Calculated properties

r²SCAN gives WTa2C2 (I4/mmm) a magnetic moment per atom of 0.00 μB/atom.

r2SCAN+rVV10 gives Fr2SeBr6 (Fm-3m) a magnetic moment per atom of 0.00 μB/atom.

r2SCAN+rVV10 predicts that CsSnI3 (P63/mmc) has a magnetic moment per atom of 0.00 μB/atom.

r²SCAN predicts that PbMgTe2O6 (P-3m1) has a magnetic moment per atom of 0.00 μB/atom.

r²SCAN predicts that MnBa2Li2O4F3 (P-421m) has a magnetic moment per atom of 0.00 μB/atom.

GGA-PBE gives B2 PdLu a magnetic moment per atom of 0.00 μB/atom.

r2SCAN+rVV10 gives Cr2Y3Cs5S10 (P-3m1) (remark: the magnetic order is undecided) a magnetic moment per atom of 0.00 μB/atom.

r²SCAN predicts that CaAgF5 (P-1) has a magnetic moment per atom of 0.00 μB/atom.

LAK gives Li5Zn2P3 (P3m1) a magnetic moment per atom of 0.00 μB/atom.

GGA-PBE gives MnSrCs4Se4 (I222) a magnetic moment per atom of 0.00 μB/atom.

r2SCAN+U+rVV10 gives MnCsF4 (P4/mbm) (remark: the magnetic order is undecided) a magnetic moment per atom of 0.67 μB/atom.

r²SCAN predicts that CdSrSiS4 (I-4) has a magnetic moment per atom of 0.00 μB/atom.

r²SCAN predicts that MnMoB2 (I41md) has a magnetic moment per atom of 0.65 μB/atom.

r²SCAN predicts that CaMn2Bi2 (P21/m) has a magnetic moment per atom of 0.00 μB/atom.

r2SCAN+D4 predicts that PtBrCl (Cm) has a magnetic moment per atom of 0.00 μB/atom.

GGA-PBE gives RhNaRb2F6 (Fm-3m) a magnetic moment per atom of 0.00 μB/atom.

r²SCAN predicts that Cu2WBa2P4 (P42/nnm) has a magnetic moment per atom of 0.00 μB/atom.

r2SCAN+U gives GaNiF6 (P312) a magnetic moment per atom of 0.00 μB/atom.

r²SCAN predicts that In2Ba3O6 (I4/mmm) has a magnetic moment per atom of 0.00 μB/atom.

r2SCAN+U predicts that VRbF3 (R-3m) has a magnetic moment per atom of 0.00 μB/atom.

r2SCAN+U gives Sr2FeO3Cl (P4/nmm) a magnetic moment per atom of 0.00 μB/atom.

r²SCAN predicts that ZnRb2SiTe4 (I-42m) has a magnetic moment per atom of 0.00 μB/atom.

r2SCAN+rVV10 predicts that CuBO2 delafossite has a magnetic moment per atom of 0.00 μB/atom.

r2SCAN+rVV10 gives K3CrS2F4 (P-1) a magnetic moment per atom of 0.00 μB/atom.